First-principles data

We ran RPBE//rev-vdW-DF2 on Cu(Me-amd) adsorbed on Al-terminated θ-CuAl2(001) precovered with 6.8 CH3 per nm² (1.46 nm² cell, Me-amd: N,N'-dimethylacetamidinate) (remark: the same calculation in rev-vdW-DF2 missed its lab check on clean surfaces; the surface itself rearranges; the layer rearranges into a higher form than its reference, and a lower one may exist) and found that its adsorption energy (negative if bound) is -1.46 eV.
We ran HSE on copper substituting for yttrium (Cu_Y) in cubic yttria (charge -1, spin 1/2, on the Y site with 6 O at a mean 2.28 Å, about C1 symmetry, nucleus: O with 1 Cu at 2.05 Å and 3 Y at 2.24 to 2.33 Å, 2.05 Å from the atom with the most spin) and found that its net p spin on the atom (in its PAW sphere) is 0.035 electrons.
We ran r²SCAN on H-decorated P_Si near the (001) Si–HfSiO₄ interface (3.2 Å into the silicon from its upper (001) interface with HfSiO₄ (interface 1)) (remark: one site in one model; shallow levels aren't counted; its depth differs with its charge) and found that its stable charge with the Fermi level at the VBM of Si is 2 e and its stable charge with the Fermi level at the CBM of Si is 0.00 e.
We ran detailed balance with unit sticking on RPBE//rev-vdW-DF2 on IrF4 adsorbed on Ir(100) (remark: the same calculation in rev-vdW-DF2 missed its lab check on binding energies) and found that its log10 of the desorption rate constant in s⁻¹ (200 °C) is 1.1, its log10 of the desorption rate constant in s⁻¹ (300 °C) is 3.9 and its log10 of the desorption rate constant in s⁻¹ (400 °C) is 5.8.
When the band of the O-H stretch of OH bonded to Si (2 modes per cell) at the reacting site before the step O-H* + Si(nPr)(OMe)3 → O-Si(OMe)3* + C3H8 on amorphous SiO₂ surface carrying 4.1 × 10¹⁴ OH/cm² (computational cell 1.5 nm² in area) is calculated with r2SCAN+rVV10 (remark: such values missed their lab check in r2SCAN+rVV10; one small patch, and a learned potential made the glass), the harmonic wavenumber (intensity-weighted mean) is 3843 cm-1, the anharmonic wavenumber (Morse estimate) is 3657 cm-1 and the harmonic wavenumber with D in place of H is 2799 cm-1.
We ran r²SCAN on an O atom (bonded to 3 In; 3.45 Å from the defect) at an O vacancy holding one H (charge -1; as H on metal; the missing O was bonded to 3 In and 1 Ga; nearest metals In at 1.9 Å, In at 2.0 Å, Ga at 2.1 Å, In at 2.7 Å and Ga at 3.7 Å) in amorphous In-Ga oxide (In:Ga = 3:1) (remark: such values missed their lab check; a learned potential made the glass; it may ionize in a larger cell; metals trap two of the electrons, and in HSE06 such forms are almost never as stable as charge +1; the sign means little, as η is near 1) and found that its quadrupole coupling C_Q of ¹⁷O is -2.75 MHz and its field-gradient asymmetry η is 0.97.
We ran HSE on a V_As–O complex near the interface of Al₂O₃ with As-terminated In₀.₅Ga₀.₅As(001) (1.1 Å into the In₀.₅Ga₀.₅As from its upper (001) interface with Al₂O₃, arsenic-terminated (interface 1)) (remark: one site in one model; not checked against measurements) and found that its passivation reaction energy (negative if exothermic) exchanging atoms with O2 molecules (Fermi level at mid-gap of In0.5Ga0.5As) is -3.34 eV and its passivation reaction energy (negative if exothermic) from H2O, releasing H2 (Fermi level at mid-gap of In0.5Ga0.5As) is -0.73 eV.
When F atom migration along the coincidence-matched Cu(111)/TiN(111) heterointerface with N-terminated TiN (4:3 supercell match, relative rotation 30°, with the strain (-2.4% and -2.4%) applied to TiN) is calculated with r²SCAN (remark: this method missed its lab check; an idealized interface), the migration barrier of the pair of substitutional F and a vacancy on Cu sites (along [-101]) is 0.62 eV and the migration barrier of the pair of substitutional F and a vacancy on Cu sites (along [1-21]) is 0.62 eV.
We ran HSE06 on r2SCAN geometries on an O atom (bonded to 3 Ga at 1.88 to 1.97 Å) in amorphous gallium zinc oxide with an atomic Ga:Zn ratio of 1:1 (undefected host, quenched structure no. 8) (remark: such values missed their lab check; a learned potential made the glass) and found that its quadrupole coupling C_Q of ¹⁷O is 6.59 MHz.
We ran HSE06-D3(BJ)//r2SCAN+rVV10 on the etch step (*Si)(*SiF)2SiF + NH3(g) → (*Si)(*SiF)2Si(NH2) + HF(g) (NH3 replacing F) on Si(110) surface with each topmost Si atom bonded to one F atom (simulation box with 1.25 nm² in-plane area) (remark: not checked against measurements) and found that its adsorption energy before reaction (negative if bound) is -0.67 eV, its reaction energy (from the separated reactants to the separated products) is 0.37 eV, its reaction energy (from the separated reactants to the adsorbed products, before desorption) is 0.11 eV and its desorption energy of the gaseous product is 0.26 eV.
When Rh on Mg's site in MgO (Fm-3m) (charge 0, spin 1/2, about D4h symmetry, nucleus: O with 5 Mg at 2.09 to 2.13 Å and 1 Rh at 2.12 Å, 2.12 Å from the atom with the most spin, mean of 4 alike) is calculated with HSE, the principal ¹⁷O hyperfine value (smallest in size) is -8.34 MHz, the principal ¹⁷O hyperfine value (middle in size) is -8.35 MHz, the principal ¹⁷O hyperfine value (largest in size) is -13.8 MHz and the core-polarization part of the isotropic ¹⁷O hyperfine coupling is 0.49 MHz.
We ran rev-vdW-DF2 on solid Mn(C3HF4)(CO)5 (C3HF4 has SMILES FC(F)=[C-]C(F)F) (crystalline molecular solid, P21/c symmetry, primitive-cell Z = 4) (remark: this method missed its lab check on differences between like compounds; probably too high, as the crystal has no thermal expansion or disorder) and found that its sublimation entropy at 298 K and 1 bar is 237 J/(mol K).